reaction 2 Al(CH3)2Cl(g) + 1/3 [CuI]3(g) → Cu(s) + Al(CH3)2I(g) + Al(CH3)Cl2(g) + CH3(g)
functional: ωB97M-V with measured sublimation enthalpies
remark: this method missed its lab check
enthalpy change of the reaction at 298 K: 1.14 eV

amorphous 2:1:2 indium-gallium-zinc oxide, O atom (bonded to 1 In, 1 Ga and 1 Zn; 1.77 Å from the defect) at interstitial H (charge +1; as a hydroxyl; nearest metals Zn at 2.4 Å, In at 2.5 Å, Ga at 2.5 Å, Ga at 2.5 Å and Zn at 2.6 Å)
functional: r2SCAN
remark: such values missed their lab check; a learned potential made the glass; the sign means little, as η is near 1
C_Q(¹⁷O): -1.91 MHz
quadrupolar asymmetry: 0.94